Computed values

Task: estimate the r²SCAN result for the point defect Hf(Al) in aluminum nitride (AlN) (lowest-energy structure taken separately for each charge) (remark: not checked against measurements).
Answer: algebraically smallest eigenvalue of Pij, the elastic dipole tensor, in the 0 charge state (positive if the crystal expands) 11.5 eV, intermediate principal elastic dipole component, charge 0 (sign convention: positive = expansive) 12.4 eV and largest principal value of the elastic dipole tensor in charge state 0 (positive for lattice expansion) 13.9 eV

Q: What does transition-state theory on rev-vdW-DF2//r2SCAN+rVV10 give for the reaction HfCl4 → HfCl3* + Cl* at a full inhibitor layer of pyridine (bound by pyridine → C5H4N* + ½ H2; 4.5 per nm²), less one molecule per cell, on clean (100) surface of TiN (at a gas pressure of 10 Pa, in a 1.78 nm² simulation cell) (remark: not checked against measurements; an unconfirmed saddle; other bonds change too; with estimated vibrations)?
A: The Arrhenius activation energy for reaction from the adsorbed state (250 °C) is 0.86 eV, the log10 of the forward rate constant from the adsorbed state (s⁻¹) at 250 °C is 4.8, the common logarithm of the rate coefficient for the reverse process (per second) at 250 °C is 6.0 and the lg(rf / s⁻¹) per site, reverse reaction excluded, T = 250 °C is -2.6.